DFT results

Q: What does GGA-PBEsol give for S_i in quartz (SiO2) [P3221] (in the lowest form on its migration path) (remark: a rival form or path lies close; not checked against measurements)?
A: The lowest principal value of the elastic dipole (positive if it expands the crystal) (charge -2, Fermi level at the valence band top) is 2.4 eV, the middle principal value of the elastic dipole (positive if it expands the crystal) (charge -2, Fermi level at the valence band top) is 5.4 eV and the highest principal value of the elastic dipole (positive if it expands the crystal) (charge -2, Fermi level at the valence band top) is 10.4 eV.